DFT results

According to HISS, rhombohedral InGa₃P₃Sb (space group R3m) (lattice fixed to that of InAl₃P₃Sb) has a computed energy gap of 0.7 eV. According to optPBE-vdW, TaMnIrAl (space group F-43m) (+1.5% uniaxial strain along [111]) (remark: doubtful: the gap is so narrow that the bands may be crossed or inverted) has a computed direct band gap of 0.458 eV. At the PBEsol level, tetragonal HfIrGa₅ (space group P4/mmm) shows an elastic modulus C33 of 201.1 GPa, an elastic modulus C44 of 50.34 GPa, a Poisson's ratio (Voigt–Reuss–Hill average) of 0.328, a longitudinal acoustic velocity (polycrystalline average) of 4.314 km/s, a polycrystalline shear wave velocity of 2.182 km/s and a θ_D from the mean sound velocity of 285.0 K. At the TASK level, orthorhombic Cd₂Zn₃Se₄Te (space group Imm2) shows a computed direct band gap of 1.915 eV. At the r2SCAN level, Cu2NiSiO4 (space group P2/m) (+1.6% uniaxial strain along [001], other dimensions held) shows a minimum optical phonon frequency ω_min at the Γ point (imaginary modes negative) of 89.52 cm-1. According to r2SCAN, Sc2Cu2C (space group R-3m) has a formation energy per atom of -0.2 eV/atom. At the PBEsol level, cubic BaCaAuP (space group F4̄3m) (remark: doubtful) shows an average ε_∞ of 23.45, a mean phonon thermal conductivity κ_ph at a temperature of 300 K of 0.803 W/(m K), an orientation-averaged phonon thermal conductivity at 300 K for isotopically pure material of 0.804 W/(m K) and a long-wavelength refractive index n_∞ averaged over polarisation directions of 4.843. At the r2SCAN level, tetragonal AgCu₂SbTe₄ (space group I4̄2m) (biaxial ε_∥ = -0.75%, (110) plane) shows a strain perpendicular to the (110) plane of 0.672 %. At the LDA level, cubic NaBaAlH₆ (space group F4̄3m) (remark: doubtful: it includes the strain energy of another functional's geometry) shows a formation energy per atom of -0.4 eV/atom. At the r2SCAN level, CdTlAsSe (space group R3m) shows a density of 6.527 g/cm^3, a mean distance to the closest neighbouring atom of 2.666 Å, a unit-cell parameter a of 4.392 Å, a lattice constant c of 21.50 Å and an avg. NN distance at the Tl site (4 neighbors) of 2.697 Å. At the r2SCAN level, rhombohedral Ba₂AuAs (space group R3m) shows a V/N of 38 Å^3/atom. In the lab, V2CGe (MAX phase, P63/mmc) shows a band gap of 0 eV (a metal, no gap). According to BLYP, rhombohedral V₂CGe (space group R3m) has a computed energy gap of 0.0 eV.